Computed values

pristine (110) facet of rutile-type SnO2, surface Sn atom (bonded to 5 O; 1.6 Å below the surface's top heavy atom; one of 6 alike) / r²SCAN ΔSCF on r²SCAN+rVV10 geometries (remark: its lab check passed, but had no case like this; its calibration, in a metal, may not carry over; less sure, as electrons probably drifted into a level that the hole pulls down) / binding energy E_b of the tin 3d5/2 level with respect to the vacuum level on a scale anchored to one measured peak: 493.82 eV